First-principles data

At the PBEsol ΔSCF on r2SCAN+rVV10 geometries level, an I atom (in I3Ti; bonded to Ti, and to 3 W of the surface; one of 2 alike) of reacted TiI4 (split into I3Ti (on W) and I (on W)) on bare W(110) (coverage 0.88 per nm²) (remark: its lab check passed, but had no case like this; other products may be lower) shows an I 3d5/2 binding energy (referenced to the Fermi level, calibrated to one measured line) of 620.47 eV.
At the HISS level, Pt_Ga in zinc blende gallium monophosphide in F-43m, cubic (net spin 1 μB at charge 0 and 0 μB at charge -1) (remark: the spin is unsure; a lower electronic state was found; such values missed their lab check) shows a reorganization energy in charge state 0, from the optimized geometry of charge state -1 of 0.25 eV, a Huang–Rhys factor on the q = 0 potential energy surface, starting from the q = -1 structure of 17, an effective vibrational energy ħΩ of the charge 0 state along the 0/-1 configuration coordinate of 13 meV, a reorganization energy in charge state -1, from the optimized geometry of charge state 0 of 0.20 eV, a Huang–Rhys factor on the q = -1 potential energy surface, starting from the q = 0 structure of 15 and an effective vibrational energy ħΩ of the charge -1 state along the 0/-1 configuration coordinate of 12 meV.
At the HSE06 ΔSCF on r2SCAN+rVV10 geometries level, an S atom (bonded to 3 F, and to O of the surface) of intact adsorbed SF4 on hydroxylated m-HfO2(-111) slab with 2.3 singly coordinated and 2.3 bridge-bonded OH groups per nm² of surface (coverage 0.76 per nm²) (remark: not checked against measurements; partly dissociated, with a bond stretched by over 18%; at best metastable, as a reacted form is lower; less sure, as electrons probably drifted into a level that the hole pulls down) shows a S 2p3/2 chemical shift referenced to the sulfur atom bonded to 4 F in the free SF4 molecule of -1.95 eV.
At the r²SCAN level, the (Va_Sn + Y_Sn) complex in romarchite (tin(II) oxide) (charge -1, atom: Sn with 3 O at 2.11 to 2.18 Å, 2.2 Å from the defect) shows a Sn Bader charge q (ground state) of 1.24 e and a Sn Bader charge variation ΔQ with respect to the perfect lattice of -0.08 e.
According to rev-vdW-DF2//r2SCAN+rVV10, the removal of one surface atom as GaBr3(g) on initially bare GaAs(110), after adsorbing 2.2 HBr per nm² (1.35 nm² cell) (remark: not checked against measurements; an upper bound) has a lowest removal energy found among the sites, with any ligands supplied by the surface of 2.84 eV.
According to r2SCAN+rVV10, a free-standing (-111) film of 6 cation layers cut from monoclinic (P21/c) HfO2 (bare, doped with 2 La for Hf and 1 O vacancy per 44 Å² cell, dopants in the middle layers) (remark: not checked against measurements) has a dopant-induced mean bond-vector change of cation layer 1 (counted from each surface and averaged over both faces) of 0.08 Å, a dopant-induced mean bond-vector change of cation layer 2 (counted from each surface and averaged over both faces) of 0.12 Å and a dopant-induced mean bond-vector change of cation layer 3 (counted from each surface and averaged over both faces) of 0.43 Å.
At the optB88-vdW//rev-vdW-DF2 level, Co(iPr-amd)2 adsorbed on Co/Si-terminated CoSi(100) precovered with 3.8 I per nm² (1.56 nm² cell, iPr-amd: N,N'-diisopropylacetamidinate) (remark: the same calculation in rev-vdW-DF2 missed its lab check on clean surfaces; the search may have missed a lower arrangement of the layer) shows an adsorption energy ΔE_ads (exothermic negative) of -2.40 eV.
At the ωB97X-D3(BJ) level, the gas-phase ligand exchange HfH2(CH3O)2 + SiH4 → HfH3(CH3O) + SiH3OCH3 shows a ΔS‡ (298 K, 1 bar, singlet path, vs. separated reactants) of -166.2 J/(mol K) and a zero-point energy of the singlet transition state relative to the separated reactants of 11.0 kJ mol⁻¹.
According to HISS, N_i in alpha-aluminum(III) oxide in R-3c, rhombohedral (net spin 1 μB at charge 0 and 0 μB at charge -1, in a metastable form at charge -1) (remark: such values missed their lab check) has an emission FWHM at 0 K for electron capture in charge state 0 of 0.85 eV and a photoluminescence linewidth at 0 K for recombination of a valence-band hole with the defect in charge state -1 of 0.83 eV.
At the B3LYP-D4/C-PCM level, the fourth transition state in the aqueous cleavage of the Sc-O bond of ScF2(H2O)-OSc(OH)2(H2O) (a cluster model of Sc2O3) by H2O2 (keeping its O-O bond) (3 further explicit waters, etchant at 1 mol/L, a path on which the metal first binds the new group; at this point: Sc-O breaks) shows a Sc–O distance to the leaving group of 3.039 Å and an unsigned wavenumber of the imaginary mode of 94 1/cm.
At the LAK on r2SCAN geometries level, an In atom (bonded to 5 O; 3.95 Å from the defect) (the lower in coupling of 2 such) at an O vacancy (charge +2; the missing O was bonded to 4 In; nearest metals In at 2.1 Å, In at 2.4 Å, In at 2.4 Å, In at 2.7 Å and In at 3.6 Å) in a-In–Ga–Zn–O with cation ratio In:Ga:Zn = 10:1:1 (remark: such values missed their lab check, which had only other elements; a learned potential made the glass) shows a C_Q(¹¹⁵In) of -224 MHz.
At the PBEsol on r2SCAN geometries level, Ag interstitial in a-Al3O3N (charge -1, Fermi level at mid-gap, mean over cells' lowest sites) (remark: not checked against measurements; a learned potential made the glass) shows a heat of solution relative to bulk Ag of 3.32 eV and a solution energy relative to an isolated Ag atom of 0.23 eV.
According to r²SCAN, nitrogen hopping between interstitial positions in Ta2AlC in P6_3/mmc, hexagonal (at the highest saddle for diffusion within the (001) plane, N next to 2 Al and 1 Ta) (remark: rough, from a coarse k-mesh) has a relaxation volume of 4.3 Å3.
At the CCSD(T)//ωB97X-D3(BJ) level, the ligand redistribution WO(CH3)Cl3(g) + Al(CH3)3(g) → WO(CH3)2Cl2(g) + Al(CH3)2Cl(g) (remark: not checked against measurements) shows a H(products) − H(reactants) at 298 K of -63.9 kJ mol⁻¹.
According to r2SCAN+rVV10, a surface O atom (bonded to H and 3 Ta; 2.5 Å below the adsorbate-free surface's top heavy atom) beside intact adsorbed pyridine on amorphous Ta2O5 with a surface OH density of 4.7 nm⁻² (coverage 0.79 per nm²) (remark: one small patch, and a learned potential made the glass; the surface is metastable, as it has a lower form) has a bonded O–H distance of 0.97 Å, a minimum O–Ta bond length of 2.22 Å and an O-Ta bond length (max) of 2.36 Å.
At the rev-vdW-DF2 level, the reaction Ru(Me-amd)2(CO)2* → Ru(Me-amd)(CO)2* + Me-amd* on Ru(0001) precovered with 5.7 NH per nm² (1.59 nm² cell, Me-amd: N,N'-dimethylacetamidinate) (remark: this method missed its lab check on clean surfaces' barriers) shows an activation energy (Ea) relative to the adsorbed reactant state of 0.65 eV and a saddle-point energy with respect to the gaseous reactant of -2.71 eV.